* thermal ALD of PtSi on Si-terminated PtSi(011) (axes b < a < c) from Pt(CH3)2(cod), then SiH2Cl2, doses: 10 Pa for 2 s then 100 Pa for 10 s, with 5 s purges, cod: 1,5-cyclooctadiene: a mean-field microkinetic model on r2SCAN+rVV10//rev-vdW-DF2 (worse than guessing on published processes) (remark: this model missed its lab check; growth from the precursor alone may be false; the model has no sink for the precursor's carbon, so any that stays limits growth; some by-products' volatility is assumed; saturation is unsure, as dense layers rebuild the surface; no growth of PtSi, with solid C favoured; that may be false, as this functional puts deposition too far uphill) net growth per cycle (GPC) of Pt at 300 °C 0.00 atoms/nm², net growth per cycle (GPC) of Si at 300 °C 0.00 atoms/nm², net growth per cycle (GPC) of Pt at 400 °C 0.00 atoms/nm², net growth per cycle (GPC) of Si at 400 °C 0.00 atoms/nm²